Simulation summary

Calculations on Cs$_2$Y$_2$S$_3$Te in P3m1 with LDA (VWN) yield a calculated smallest valence-to-conduction band gap at the same k-point of 1.481 eV.